Q: What does r2SCAN+rVV10 give for a hexagonal BN (0001)/Ni (111) stack (remark: an idealized interface; this method failed its lab check)?
A: The clamped-ion interfacial 1/C is -5.4 m²/F and the EOT adder in the frozen-ion approximation is -1.9 angstrom.